First-principles data

Task: estimate the r2SCAN+rVV10 result for the reaction O-GaEt2* + H2O → O-GaEt(OH)* + C2H6 (co-reactant's ligand exchange; following O-H* + GaEt3 → O-GaEt2* + C2H6; the grafted Ga is bonded to one O and one OH of the surface) on hydroxylated monoclinic HfO2(-111) with 2.3 terminal and 2.3 bridging OH/nm² (1.31 nm² cell) (remark: the saddle covers only a later part of the step).
Answer: lower bound on the transition state's imaginary frequency 992 cm-1